Simulation summary

crystal  space group  case  theory  remark  result
Mo((CH3)3CN)(N(CH3)2) adsorbed on Si-terminated hexagonal MoSi2(10-11)  -  -  optB88-vdW//rev-vdW-DF2  the same calculation in rev-vdW-DF2 missed its lab check  formation energy (against Mo(s), CH4(g), NH3(g) and H2(g)) 3.36 eV
B3 aluminum arsenide  -  Hf-on-Al substitution, charge state +1, free-carrier scattering neglected, defect concentration 1 × 10²⁰ cm⁻³  PBEsol (partly with r2SCAN force constants) + T-matrix and Boltzmann transport  the same calculation in r2SCAN missed its lab check on dopants that give free carriers; the defect's scattering is probably a little low  mean phonon-defect scattering rate from the force-constant change alone (0.5 THz) 0.053 ns⁻¹; mean phonon-defect scattering rate from the force-constant change alone (1 THz) 1.1 ns⁻¹; mean phonon-defect scattering rate from the force-constant change alone (1.5 THz) 8.0 ns⁻¹; mean phonon-defect scattering rate from the force-constant change alone (2 THz) 51 ns⁻¹; mean phonon-defect scattering rate from the force-constant change alone (3 THz) 50 ns⁻¹; mean phonon-defect scattering rate from the force-constant change alone (4 THz) 39 ns⁻¹
cleavage of the CrOF–O bond in gas-phase CrO2F  -  -  CCSD(T)//ωB97X-D3(BJ)  not checked against measurements; some of this molecule's thresholds have a large triples correction; spin-contaminated  bond dissociation energy at 0 K 4.78 eV
aqueous cleavage of the Si-Si bond of Si(SiH3)(CH3)(OH)-SiH3 (a cluster model of silicon with carbon) by HF2⁻  -  3 extra explicit H2O, [etchant] = 1 M, associative pathway  r2SCAN-D4/SMD//B3LYP-D4  this method missed its lab check  Gibbs energy of the reactant complex relative to the separated reactants (25 °C) 13.2 kJ/mol; Gibbs energy of the first transition state relative to the separated reactants (Si-F forms, 25 °C) 59.0 kJ/mol; Gibbs energy of the first intermediate relative to the separated reactants (adduct, 25 °C) 48.4 kJ/mol; Gibbs energy of the second transition state relative to the separated reactants (Si-Si breaks, 25 °C) 66.4 kJ/mol; Gibbs energy of the second intermediate relative to the separated reactants (with the bond broken and a new group on the center, 25 °C) 43.3 kJ/mol; Gibbs energy of the third transition state relative to the separated reactants (3 H transfers, 25 °C) 38.1 kJ/mol
Al7GaN8  Cm, no. 8  Mg-on-Al substitution, alloy with ordered site occupancy, 2a crystallographic site with 4 adjacent nitrogen atoms, 1.90 Å away on average  DD-RSH-CAM  this method missed its lab check on levels  emission width at 300 K (electron capture at charge 0) 0.63 eV
germanium telluride  R3m, no. 160  polar rhombohedral structure, in tension along [0001], other stresses relaxed  RPBE  -  true tensile stress (at 1% tensile strain) 0.15 GPa; true tensile stress (at 2.5% tensile strain) 0.35 GPa; true tensile stress (at 5% tensile strain) 0.56 GPa; true tensile stress (at 7.5% tensile strain) 0.65 GPa; true tensile stress (at 8.8% tensile strain) 0.67 GPa; true tensile stress (at 10% tensile strain) 0.66 GPa
zinc-blende aluminum phosphide  -  Sn-on-P substitution, net charge -1 e  DFT-PBEsol  -  on-site force constant of Sn (in any direction) 11.6 eV/Å²
the aqueous cleavage of the Si-N bond of Si(OH)3-N(SiH3)2 (a cluster model of silicon nitride) by two HF  -  3 further explicit waters, etchant at 1 mol/L, its parts already together, associative path  ωB97M-V/C-PCM//B3LYP-D4  this method missed its lab check; in ωB97M-V/SMD it lies below a neighboring minimum, so is no barrier from that side  Gibbs energy of the second transition state relative to the separated reactants (H transfer, 25 °C) 33.8 kJ/mol
Al7InN8  Cm, no. 8  K-on-In substitution, alloy with an ordered atomic arrangement  DFT-r2SCAN  -  Bader charge of the K atom (defect charge -2) 0.67 e
CH3CH2CH2CH2 adsorbate on Mo3Si(110), Si-terminated  -  -  optB88-vdW//rev-vdW-DF2  the same calculation in rev-vdW-DF2 missed its lab check  formation energy (against CH4(g) and H2(g)) 1.71 eV
a single Y adatom on monolayer MoS2  -  -  transition-state theory on PBEsol with r2SCAN+rVV10's prefactor  the same calculation in r2SCAN+rVV10 missed its lab check on barriers  rate per path of hopping in the easiest direction (25 °C) 5.6e+06 s⁻¹; rate per path of hopping in the easiest direction (100 °C) 8.7e+07 s⁻¹; rate per path of hopping in the easiest direction (250 °C) 2e+09 s⁻¹; rate per path of hopping in the easiest direction (400 °C) 1.1e+10 s⁻¹
gaseous SnCl4(PMe3)  -  name: tetrachloro(trimethylphosphine)tin  ωB97M-V//ωB97X-D3(BJ)  not checked against measurements  vertical ionization energy 9.66 eV; adiabatic ionization energy (the cation is in loosely held pieces) 8.27 eV; vertical electron affinity 0.70 eV; adiabatic electron affinity 1.95 eV; anion vertical detachment energy 3.40 eV
reaction TiCpCl3* → TiCl3* + (Cp)* on Al-terminated Al3Ti(110)  -  -  optB88-vdW//rev-vdW-DF2  the same calculation in rev-vdW-DF2 missed its lab check; only an estimate, as no saddle converged  activation barrier from the adsorbed reactant 0.67 eV; energy of the transition state relative to the gas-phase reactant -0.40 eV
the first transition state in the aqueous oxidation of the Si-H bond of Si(OSiH3)3-H (a cluster model of silicon's native oxide) by H2O2 with F⁻  -  3 further explicit waters, etchant at 1 mol/L, its parts already together, multistep oxidation; at this point: Si-O forms and H transfer  ωB97M-V/SMD//B3LYP-D4  -  Si-H Wiberg bond order (bond to the leaving group) 0.82; intrinsic atomic orbital charge on the central Si 1.62 e; intrinsic atomic orbital charge on the leaving H -0.21 e; Si-O Wiberg bond order (forming bond) 0.34
amorphous 1:1:2 indium-gallium-zinc oxide  -  O atom (bonded to 2 In, 1 Ga and 1 Zn; 3.35 Å from the defect) at an O vacancy (charge 0; the missing O was bonded to 2 In and 2 Zn; nearest metals Zn at 1.7 Å, In at 1.7 Å, In at 2.3 Å, Zn at 3.0 Å and Ga at 3.5 Å)  DFT-r2SCAN  not checked against measurements; a learned potential made the glass; the structure isn't a minimum in HSE06; with the core hole its sign may differ  initial-state O 1s binding-energy shift (relative to its element's mean in the defect-free film) 0.66 eV; initial-state O 1s binding-energy shift (relative to the same atom without the defect) -0.18 eV
β-Si3N4(0001) with 6.0 NH2 and 6.0 NH per nm²  -  reaction N-H* + SiH2Cl2 → N-SiHCl2* + H2 (first ligand exchange), 1.50 nm² cell  r2SCAN+rVV10  -  highest occupied level of the slab (before the step, relative to vacuum) -4.24 eV; lowest unoccupied level of the slab (before the step, relative to vacuum) -0.54 eV